Calculated properties

Task: estimate the PET-OMat-S (machine-learned potential) result for indium-site germanium in InRh4NbMg2 (P4/mmm) (substitution level 1/4).
Answer: substitution energy E_sub -0.04 eV

Task: estimate the GGA-PBEsol result for iridium-site zinc (8-fold site) in Al4NiPtIr2 (P4mm) (substitution level 1/8).
Answer: substitution energy E_sub 2.05 eV

Q: What does r²SCAN give for palladium-site gold in Sn4Pd (C2/m) (substitution level 1/6) (remark: doubtful: it includes the strain energy of another functional's geometry)?
A: The substitution energy E_sub is 0.82 eV.

Q: What does r²SCAN+SOC give for barium-site yttrium in CuBa2O3 (Immm) (substitution level 1/10) (remark: doubtful: it includes the strain energy of another functional's geometry)?
A: The substitution energy E_sub is -2.00 eV.